formula	symmetry	functional	result
Rb2CuFeCl6	Fm-3m	r2SCAN+rVV10	density 3.58 g/cm³; ΔE vs. competing phases -18 meV per atom; E_coh 3.44 eV/atom
Sr2PdH4	Cmc21	r²SCAN	density 4.33 g/cm³; ΔE vs. competing phases 91 meV per atom; E_coh 2.98 eV/atom
LuAlB2O6	C2/c	PBE	density 6.11 g/cm³; ΔE vs. competing phases 43 meV per atom; E_coh 6.72 eV/atom
AgAuBr4	I4/mcm	HSE06	calculated band gap Eg 1.4 eV
SrCdO2	R-3m	r2SCANh	volume 20 Å^3/atom
kalistrontite (K2Sr(SO4)2)	-	r2SCAN+rVV10	ΔHf -2.3 eV/atom
Li2CuNiO4	I-4m2	r²SCAN	maximum atomic magnetic moment μ_max 0.74 Bohr magnetons; saturation magnetization 0.00 T; Fermi-level spin polarization magnitude 0.0 %; energy of the lowest non-ferromagnetic order relative to the ferromagnetic state -46 meV per magnetic atom
TlAl2AsO6	P-3	r2SCAN+rVV10	volume 12 Å^3/atom